Simulation summary

Cu (Fm-3m, No. 225), C_i–P_Cu defect pair, 108-site supercell, pair separation 4.04 Å, 1 common host neighbor, C coordinated by 6 Cu | r²SCAN | change in the relaxation volume on pairing 0.0 Å³ | largest displacement of a host atom 0.14 Å | Bader charge of C -0.94 e | shortest C-Cu distance 1.90 Å | Bader charge of P -0.57 e | shortest P-Cu distance 2.45 Å
Al (Fm-3m, No. 225), substitutional-interstitial Ti-B pair (Ti on the Al site), 3.18 Å pair in a 108-site cell, 3 host atoms common to both first shells, B–Al coordination number 6 | r²SCAN | change in the relaxation volume on pairing -0.7 Å³ | largest displacement of a host atom 0.23 Å | Bader charge of Ti 0.94 e | shortest Ti-Al distance 2.82 Å | displacement of Ti off the lattice site 0.07 Å | Bader charge of B -3.57 e